Q: What does PBEsol + Kubo-Greenwood give for anti-site disordering in hexagonal WAl₅ (P6₃22, #182) (direction-averaged, atomic motion neglected, long-range order -0.01, ordered limit 1, random limit 0) (remark: not checked against measurements; a cell changed shape, which a film might not allow)?
A: The electrical resistivity in the T → 0 limit is 108 uOhm cm.

Task: estimate the CCSD(T) with measured sublimation enthalpies result for the reaction RuOF4(g) + 2 H2O(g) → Ru(s) + 3/2 O2(g) + 4 HF(g).
Answer: enthalpy change of the reaction at 298 K 1.14 eV

Q: What does PBEsol on r2SCAN geometries give for Cu_V in trigonal V₂N (P-31m, #162) (remark: not checked against measurements)?
A: The Cu impurity formation energy, referenced to bulk Cu and bulk V is 2.81 eV.

Q: What does PBEsol ΔSCF on r2SCAN+rVV10 geometries give for an O atom (bonded to C, and to W of the surface; accepting an H bond from O) of intact adsorbed acetylacetone (enol) on bare W(110) slab (at a coverage of 0.88/nm²) (remark: not checked against measurements)?
A: The core-level O 1s binding-energy shift (relative to O bonded to C in gaseous Hacac, after adding the adsorbate-free surface's work function) is -1.00 eV.

Task: estimate the r2SCAN+rVV10 result for AsH3 adsorbed on Si0.5Ge0.5(100)-(2×1), with one H on each dimer atom (coverage 0.82 per nm², intact) (remark: not checked against measurements; one random arrangement of the alloy).
Answer: adsorption energy, negative when adsorption is favourable -0.20 eV

Task: estimate the transition-state theory on rev-vdW-DF2//r2SCAN+rVV10 result for the reaction Ru(EtCp)2 → C14H17Ru* + H* (by C-H scission; Ru(EtCp)2 = bis(ethylcyclopentadienyl)ruthenium) on bare WC(0001), ending in W (0.88 nm² surface unit cell, gas-phase pressure of 10 Pa) (remark: this method missed its lab check on sticking probabilities; crowded by its periodic images; the adsorbed molecule has a nearly broken bond).
Answer: Arrhenius activation energy Ea with the adsorbed state as initial state, T = 250 °C 0.49 eV and log10 of the surface reaction rate constant relative to the adsorbed state, k in s⁻¹, T = 250 °C 9.4

Task: estimate the PBE0-D3(BJ) on r2SCAN+rVV10 geometries result for one Xe atom in amorphous Si₄₀C₄₄H₆₀ (SiC:H, [H] = 42 at.%) (deepest energy well in a single cell, centered 2.87 Å from the closest atom of the undisturbed matrix, with a closest contact of 2.90 Å between Xe and H) (remark: not checked against measurements; the glass is a bond-switching model).
Answer: dissolution energy (referenced to the free gas, negative if favorable) -0.47 eV

Q: What does r2SCAN+rVV10 give for hexagonal WSe₂ (P6₃/mmc, #194) (2H structure, tensile strain applied along [0001], other strain components free to relax)?
A: The elastic modulus E in the small-strain limit is 47 GPa.

Task: estimate the PBEsol (partly with r2SCAN force constants) + T-matrix and Boltzmann transport result for Fᵢ in c-BN (defects of charge +1 at 1 × 10²⁰ cm⁻³, no scattering by free electrons or holes) (remark: the same calculation in r2SCAN missed its lab check on dopants that give free carriers; the defect's scattering is probably a little low; from a small supercell, whose images affect the defect strongly).
Answer: mean defect scattering rate of 3 THz phonons 0.20 ns⁻¹, mean defect scattering rate of 4 THz phonons 27 ns⁻¹, mean defect scattering rate of 6 THz phonons 3.3 ns⁻¹, mean defect scattering rate of 8 THz phonons 13 ns⁻¹, mean defect scattering rate of 12 THz phonons 75 ns⁻¹ and mean defect scattering rate of 16 THz phonons 85 ns⁻¹

Q: What does r2SCAN+rVV10 give for non-polar orthorhombic (Pbcn) Hf0.5Zr0.5O2 (clamped to the polar phase's (001) plane at -2% biaxial strain, in its own lowest orientation, one quasi-random Hf16Zr16O64 cell) (remark: not checked against measurements)?
A: The smallest pseudocubic lattice constant is 4.939 Å, the intermediate-length cell edge in the pseudocubic setting is 5.145 Å and the longest edge of the pseudocubic cell is 5.724 Å.

Q: What does transition-state theory with Eckart tunneling on r2SCAN-D4//ωB97X-D3(BJ) give for the gas-phase reaction H2O + Si(NH2)(OSiH3)3 → NH3 + Si(OH)(OSiH3)3 (second reactant: a molecular model of an amino group on oxide; surface modeled: silicon oxynitride) (remark: not checked against measurements)?
A: The common logarithm of the high-pressure limiting rate coefficient in cm³ molecule⁻¹ s⁻¹ at 100 °C is -27.2, the common logarithm of the high-pressure limiting rate coefficient in cm³ molecule⁻¹ s⁻¹ at 200 °C is -24.6, the common logarithm of the high-pressure limiting rate coefficient in cm³ molecule⁻¹ s⁻¹ at 300 °C is -22.9 and the common logarithm of the high-pressure limiting rate coefficient in cm³ molecule⁻¹ s⁻¹ at 400 °C is -21.7.

Q: What does transition-state theory on optB88-vdW//r2SCAN+rVV10 give for the reaction Mo(C6H6)2 → C12H11Mo* + H* (by C-H scission) at a full inhibitor layer of (dimethylamino)trimethylsilane (bound by SiMe3(NMe2) → SiC5H14N* + ½ H2; 2.0 per nm²), less one molecule per cell, on Mo(110) (clean surface) (1.54 nm² surface unit cell, gas-phase pressure of 10 Pa) (remark: not checked against measurements; a structure isn't fully relaxed; with estimated vibrations)?
A: The log10 of net reaction events per site per second at 150 °C, disregarding competing reactions is 4.2, the log10 of net reaction events per site per second at 250 °C, disregarding competing reactions is 4.2 and the log10 of net reaction events per site per second at 350 °C, disregarding competing reactions is 4.1.

Task: estimate the PBEsol on HSE06 geometries result for interstitial H (charge +1; 4.5 Å into the 4H-SiC from the interface at the Si face (0001) of 4H-SiC; nearest its centre are H at 0.0 Å, C at 1.1 Å and Si at 1.7 Å) in a stack of SiO₂/4H-SiC (polar faces) (remark: atoms' shifts narrowly missed their lab check; one small model of the interface).
Answer: defect-induced initial-state ΔEB(C 1s) for one atom at a distance of 1.1 Å from the defect center 1.07 eV, defect-induced initial-state ΔEB(Si 2p) for one atom at a distance of 1.7 Å from the defect center 1.10 eV, defect-induced initial-state ΔEB(Si 2p) for one atom at a distance of 2.1 Å from the defect center 0.48 eV, defect-induced initial-state ΔEB(C 1s) for one atom at a distance of 2.3 Å from the defect center 0.72 eV, defect-induced initial-state ΔEB(Si 2p) for one atom at a distance of 2.4 Å from the defect center 0.38 eV and initial-state C 1s core-electron binding energy shift (ΔCEBE) induced by the defect on one atom lying 2.6 Å from its centre, the lower in value of 2 classes at that radius 0.46 eV

Q: What does r²SCAN give for an H on metal at an O vacancy holding one H (charge -1; with two electrons trapped on metals) in amorphous In-Ga-Zn-O (In:Ga:Zn = 10:1:1) (remark: such values missed their lab check, which had only other elements; a learned potential made the glass; most sites may ionize in a larger cell; some sites include a lasting rearrangement of the glass; most sites are probably less stable than at charge +1)?
A: The magnitude of the ²H NQCC C_Q, 9-site average is 0.052 MHz, the magnitude of the ²H NQCC C_Q, lowest of 9 sites is 0.036 MHz, the highest absolute value of C_Q(²H) across 9 sites is 0.068 MHz and the ²H C_Q magnitude std. dev. (1σ, 9 sites) is 0.012 MHz.

Task: estimate the r2SCAN+rVV10 with PBEsol's Born charges and ε∞ result for TiO₂:Al (rutile, 2 Al_Ti + 1 V_O in 16 f.u.) (lowest arrangement found, (100) film at -1% biaxial strain, space group Cm, the ideal rutile cell's axes, single domain at 0 K and fixed strain) (remark: this method missed its lab check; the rutile cell can't hold a distortion that may lower it; undoped rutile TiO2 comes out much too soft).
Answer: out-of-plane differential permittivity averaged over fields from −1 to +1 MV/cm 80.1, electric-field-induced polarisation at 1 MV/cm along the stiffer of the two film-normal directions 6.69 μC cm⁻² and capacitive energy density at 1 MV/cm (E ⊥ film plane, stiffer bias direction) 3.19 J/cm³

Q: What does LAK on r2SCAN+rVV10 geometries give for Mo-site-doped 2H-MoTe₂ (P63/mmc) with an atomic ratio Ta/(Mo + Ta) of 3.12% (4.1×10²⁰ cm⁻³) (ordered uncharged dopants in a bulk layered crystal, r2SCAN+rVV10-optimized lattice of the undoped material, spin-orbit effects ignored) (remark: not checked against measurements)?
A: The rigid-band EV − EF of the undoped host at the same hole density is 0.104 eV and the N(EF) of the undoped host with rigid bands at the same hole concentration is 7.1e+21 per eV per cm³.